DFT results

crystal & system & method & remark & dissociation energy at 0 K [eV] \\
\hline
the gas-phase dissociation Ga(allyl)2⁺ → Ga(allyl)⁺ + allyl & - & ωB97M-V//ωB97X-D3(BJ) & not checked against measurements & 1.90 \\
gas-phase dissociation Ni(CO)2(py)⁻ → Ni(CO)(py)⁻ + CO & py: pyridine & ωB97M-V//ωB97X-D3(BJ) & not checked against measurements; the double hybrid and the other functionals disagree & 1.01 \\